Simulation summary

Formula & Case & Method & Remark & E$_{th}$ (thermochemical, 0 K) [eV] \\
\hline
the gas-phase ion-pair formation e⁻ + dmae → (CH3)2NCH2CHO⁺ + H⁻ + e⁻ & parent molecule: 2-dimethylaminoethoxyl radical & PBE0-D3(BJ)//ωB97X-D3(BJ) & not checked against measurements & 8.03 \\